Simulation summary

Co2NiSi6 [P-3m1] | DFT (PBEsol) | a 3.761 Å | unit-cell edge length c 9.257 Å | mass per unit volume 5.054 g/cm³ | mean nearest-neighbour distance 2.285 Å | shortest nearest-neighbor distance 2.266 Å
Cd4Se3Te [Cm] | DFT (PBE) | a 16.49 Å | unit-cell parameter b 4.462 Å | unit-cell edge length c 7.716 Å | mass per unit volume 5.387 g/cm³ | mean nearest-neighbour distance 2.710 Å | average bond length from Te to its 4 closest atoms 2.820 Å
ZrNb3C4 [R-3m], P substituting for C (next to 3 Nb and 3 Zr), 25% P | LAK | density of states within about 0.4 eV of the Fermi energy 0.387 states/eV per atom
(100)-oriented CaMn2Ge2 surface [I4/mmm], slab thickness = 3.9 Å | DFT (PBEsol) | density of states within about 0.2 eV of the Fermi energy 0.735 states/eV per atom | electron spin polarization in an energy window around EF -14.61 % | largest atomic spin magnetic moment 2.918 μB
HgI2-type ZnCl2, 2D slab, 5L | vdW-DF-cx | valence band maximum below the vacuum level 7.69 eV
(001)-oriented rock salt HfN surface [Fm-3m], slab thickness = 6.7 Å | DFT (r2SCAN) | E_vac − EF 2.06 eV; vs experimental value: HfN (Fm-3m): work function = 3.7 eV
ZrSnS2Se2 [P2/m], 2D slab, 1L | DFT-LDA (remark: doubtful) | density of states within about 0.2 eV of the Fermi energy 0.171 states/eV per atom
PbSn4SeTe4 [Fmm2], antimony substitutional on tellurium (site 2 of 4), 1 out of 12 | r2SCAN+rVV10 (remark: doubtful: the moment doesn't fit the electron count, so bands are partly filled on this k-mesh) | computed energy gap between occupied and unoccupied states 0.000 eV
Tl2O, nitrogen substitutional on oxygen in a sheet, 6.25% N doping | DFT (r2SCAN) | thickness excluding van der Waals radii 3.058 Å | mean distance between the dopant and its 6 nearest neighbours 2.544 Å | relative variation of the area per atom 0.486 %
(010)-oriented Sc3CoC4 surface [Immm], slab thickness = 10.7 Å | PET-OMat-S (machine-learned potential) | surface formation energy 2.08 J m⁻²
low quartz (SiO2), (0001)-oriented surface, slab thickness = 5.5 Å | DFT (PBE) | EA 4.99 eV; vs experimental value: SiO2 (phase not stated): electron affinity = 0.9 eV
GaAl2InO6 [Cm] | PBE+D3(BJ) (remark: doubtful) | hole effective mass (harmonic mean over directions) 4.558 m0
GeSi3C3Sn [R3m] | DFT (PBEsol) (remark: without LO-TO splitting) | highest-frequency Γ mode without LO–TO splitting 813 cm-1
Bi, (0001) thin film, ca. 8 Å thick, outermost bismuth exchanged for antimony | hybrid DFT (HSE06) (remark: doubtful: the step to a band edge, which was taken from another method's bands, may not hold here) | computed E_gap 0.00 eV
RuNi2AgAl4 [R-3m] | DFT (PBE) | density of states within about 0.4 eV of the Fermi energy 0.313 states/eV per atom
Ti2HfCN2 [P3m1], under +1% of biaxial strain in the (0001) plane | DFT (r2SCAN) | density of states within about 0.4 eV of the Fermi energy 0.342 states/eV per atom